Computed values

Compound & System & Theory & Remark & Harmonic wavenumber [cm-1] \\
\hline
SiO₂(101) (α-cristobalite, 4.9 single silanols/nm²) & band of the O-O stretch of OH bonded to Hf and O (one mode per cell) at the reacting site after the step O-HfCl3* + H2O2 → O-HfCl2(OOH)* + HCl (earlier: HfCl4 binds at O-H and loses Cl as HCl), 1.6 nm² cell & PBEsol & such values missed their lab check in r2SCAN+rVV10; the product may have lower forms & 891 \\
O/Mo(110) (2×1), 0.5 ML in threefold hollow sites & band of the symmetric N-H stretch of NH2 bonded to Mo and N (one mode per cell) at the reacting site after the step N2H4 → NHNH2* + H* (N2H4 dissociates at a bond to H), 1.1 nm² cell & rev-vdW-DF2 & such values missed their lab check in r2SCAN+rVV10; the product may have lower forms & 3231 \\